First-principles data

We ran DFT-r2SCAN on rutile HfO2 and found that its calculated band gap is 4.53 eV. In the lab, HfO2 (phase not stated) shows a band gap of 5.5 eV.

When C16TeS2 (space group P-1, no. 2) is calculated with r2SCAN+rVV10, the calculated band gap is 0.00 eV.

When GaCuSi2 (space group P-3m1, no. 164) is calculated with DFT-r2SCAN, the calculated band gap is 0.00 eV.

We ran r2SCAN+rVV10 on Al2Te3 (space group P3m1) and found that its calculated band gap is 0.83 eV. In experiments on Al2Te3 (phase not stated), the band gap is 2.5 eV.

When RhAuGe2S6 (space group Pc, no. 7) is calculated with r2SCAN+rVV10, the calculated band gap is 1.14 eV.

We ran DFT-r2SCAN on AlNa3F6 (space group P21/c, no. 14) and found that its calculated band gap is 7.98 eV.

When RuSF2 (space group C2/m) is calculated with r2SCAN+rVV10, the calculated band gap is 0.15 eV.

We ran DFT-r2SCAN on Zr5Al3C2 (space group Pmma) and found that its calculated band gap is 0.00 eV.

We ran DFT-HSE06 on RuSr2H6 (space group Fm-3m, no. 225) and found that its calculated band gap is 3.64 eV.

When SnHfSrS5 (space group Imma, no. 74) is calculated with DFT-r2SCAN, the calculated band gap is 0.14 eV.

When ZnBi (space group Pbca) (no spin) is calculated with r2SCAN+rVV10, the calculated band gap is 0.00 eV.

When AgThSbO (space group P4/nmm, no. 129) is calculated with DFT-HSE06 (remark: without spin-orbit coupling), the calculated band gap is 0.18 eV.

We ran r2SCAN+rVV10 on BiZnNa (space group F-43m, no. 216) and found that its calculated band gap is 0.00 eV.

We ran DFT-HSE06 on BiSiSe3 (space group R-3) and found that its calculated band gap is 1.30 eV.

We ran DFT-HSE06 on Cu2CdO2 (space group P-4c2) and found that its calculated band gap is 0.94 eV.

We ran DFT-r2SCAN on BiSnMn2 (space group Pnma, no. 62) and found that its calculated band gap is 0.00 eV.